{"compound": "orthorhombic Hf5Ti5Ge6", "space_group": "Amm2, No. 38", "system": "neutral hafnium-site vacancy (next to 5 Ge, 5 Hf and 5 Ti), 32-atom cell, from the pure elements", "method": "r2SCAN meta-GGA", "ΔEf [eV]": 3.22}
{"compound": "orthorhombic BaAg2GeS4", "space_group": "I222, No. 23", "system": "(001) surface plane, 8.0 Å film", "method": "HSE06 hybrid DFT", "E_surf [J m-2]": 0.27}
{"compound": "rhombohedral Y3Sc2In2N7", "space_group": "R3m, No. 160", "system": "lanthanum at the yttrium position (site 1 of 3), 1 in 9", "method": "HSE06 hybrid DFT", "remark": "doubtful: it includes the strain energy of another functional's geometry", "substitution energy E_sub [eV]": 1.57}
{"compound": "Ag9ZnAl2", "space_group": "P4/mmm", "method": "r2SCAN+SOC", "density of states N(E) averaged over approximately EF ± 0.4 eV [states/eV per atom]": 0.280}
{"compound": "hexagonal Nb2V3Al", "space_group": "P63/mmc, No. 194", "system": "(10-10) surface plane, 4.2 Å film", "method": "r2SCAN meta-GGA", "E_surf [J m-2]": 2.69}
{"compound": "M-type GdTaO4", "system": "(110) surface plane, 4.8 Å film", "method": "PBEsol+SOC", "electron affinity (EA) [eV]": 2.51}
{"compound": "tetragonal Sr2ScO3F", "space_group": "P4/nmm, No. 129", "system": "(100) surface plane, 4.0 Å film", "method": "r2SCAN meta-GGA", "electron affinity (EA) [eV]": 1.04}
{"compound": "Ca3PdCu", "system": "(010)-oriented film, about 8 Å thick (on the ordered crystal's own axes), with La for the outermost Ca", "method": "GGA-PBEsol", "WF [eV]": 2.80}
{"compound": "trigonal Y6CuBi2", "space_group": "P31m, No. 157", "method": "r2SCAN meta-GGA", "cell length a [Å]": 8.396, "cell length c [Å]": 4.197}
{"compound": "rhombohedral V3RuNi3Si5", "space_group": "R3m, No. 160", "method": "r2SCAN+rVV10", "density of states N(E) averaged over approximately EF ± 0.4 eV [states/eV per atom]": 0.443, "spin polarization P close to the Fermi level [%]": 7.44, "maximum site-projected spin moment [μ_B]": 0.939}
{"compound": "Ti3Sn", "space_group": "Pm-3m", "system": "Al substituting for Sn, 1 in 8", "method": "GGA-PBEsol", "substitution energy E_sub [eV]": 0.22}
{"compound": "trigonal Bi5SbTe9", "space_group": "P3m1, No. 156", "system": "neutral tellurium-site vacancy (site 5 of 9), 45-atom cell, from the pure elements", "method": "HSE06+D3(BJ)", "remark": "doubtful: it includes the strain energy of another functional's geometry", "ΔEf [eV]": 2.45}